DFT results

With r²SCAN ΔSCF on r²SCAN+rVV10 geometries, we obtain for a C atom (in C4F3; bonded to 2 C, and to La of the surface) of reacted hexafluorobutadiene (split into 3 × F (on La) and C4F3 (on La and O)) on bare (0001)-oriented slab of hexagonal La2O3 (coverage = 0.83/nm2) (remark: not checked against measurements; other products may be lower; a little less sure, as it converged slowly) a C 1s core-level shift (CLS) vs. C bonded to 2 C and F in gas-phase C4F6 of -5.00 eV and a final-state (screening) part of the C 1s shift (relative to C bonded to 2 C and F in gaseous C4F6) of -2.08 eV.

Calculations on the aqueous cleavage of the Ge-Ge bond of GeH-Ge at a corner of a ten-atom cage cut from germanium and capped with H, as on a (111) face (a cluster model of germanium) by water (3 further explicit waters, in pure water, direct path with no adduct) with PBE0-D3(BJ)/SMD//B3LYP-D4 (remark: this method missed its lab check) yield a G(reactant complex) − G(separated reactants) at 25 °C of 13.5 kJ/mol, a G_rel of the intermediate after bond scission and attachment of a new group to the center (25 °C, reference: separated reactants) of 152.8 kJ/mol, a relative free energy of the second transition structure (H transfer) at 25 °C, with the sum of the isolated reactants set to zero of 151.7 kJ/mol and a ΔG_PC relative to isolated reactants (T = 25 °C) of 60.9 kJ/mol.

With rev-vdW-DF2//r²SCAN+rVV10, we obtain for the reaction O-ZrCl3* + H2O → O-ZrCl2(OH)* + HCl (co-reactant's ligand exchange; following O-H* + ZrCl4 → O-ZrCl3* + HCl; the grafted Zr is bonded to one O and one OH of the surface) on amorphous HfO2 with 6.7 OH per nm² (1.19 nm² cell) (remark: not checked against measurements; one patch of a glass that a learned potential made) an E(separated products) − E(separated reactants) of 0.36 eV, an energy of the separated products relative to the separated reactants for the best site identified of -0.01 eV, a net energy change for adsorption plus surface reaction, starting from separated reactants and excluding product desorption of -0.03 eV and an energy required to desorb the gaseous product of 0.40 eV.

With ωB97X-D3(BJ), we obtain for gaseous SeCl(OtBu)⁺ (doublet, cation of: (tert-butoxo)chloroselenium) (remark: the ion is at best metastable) a Se-Cl internuclear distance of 2.090 angstrom, a Se-O internuclear distance of 1.668 angstrom and a θ(Cl–Se–O) of 108 °.

With r²SCAN ΔSCF, we obtain for Al on Ge's site next to Si on Ge's site in rutile GeO2 (P42/mnm) (charge -1, atom: O with 1 Si at 1.76 Å, 1 Ge at 1.88 Å and 1 Al at 1.89 Å, 1.8 Å from the defect) (remark: such values missed their lab check) a ΔE_B(O 1s) relative to the perfect crystal of -0.62 eV, an O 1s BE shift due to initial-state effects, relative to the perfect lattice of -1.02 eV and a screening contribution to the O 1s binding-energy shift with respect to the pristine crystal of 0.40 eV.

Calculations on the tetragonal polymorph of ZrO2 (P42/nmc) with 6.25% of its cation sites taken by Ba and 12.5% by Nb (stress-free, Zr26Nb4Ba2O64 SQS supercell, one configuration) with r²SCAN+rVV10 (remark: the tetragonal cell is distorted, and is tetragonal only on average; the cell is held, and may deform if free) yield a mean Born charge of niobium of 6.16 e, a mean Born charge of zirconium of 5.43 e, a mean Born charge of barium of 2.91 e and a mean Born charge of oxygen of -2.68 e.

Calculations on V_O near the a-Al2O3/1L-MoS2 interface (6.2 Å into the amorphous Al2O3 from interface 1, total charge +1, reaction: H in the O vacancy → the vacancy + H on a nearby anion) with r²SCAN+rVV10 + harmonic transition-state theory (remark: one path at one site in one model; only H's modes are counted; no tunnelling; not checked against measurements) yield a k_H/k_D for the forward reaction at 125 °C of 1.6, a k_H/k_D for the forward reaction at 400 °C of 1.5, a H/D KIE for the reverse step at 125 °C of 4.4 and a H/D KIE for the reverse step at 400 °C of 2.5.

Calculations on a potassium atom occupying an aluminum lattice site in wurtzite aluminium nitride (charge -1, spin 1/2, about Cs symmetry, nucleus: Al with 4 N at 1.86 to 1.89 Å, 1.88 Å from the atom with the most spin, mean of 2 alike) with PBEsol on HSE06 geometries (remark: the isotropic part lacks core polarization) yield an isotropic hyperfine parameter a for ²⁷Al of -19.5 MHz and a ²⁷Al dipolar hyperfine coupling b (A_∥ = a_iso + 2b) of 0.55 MHz.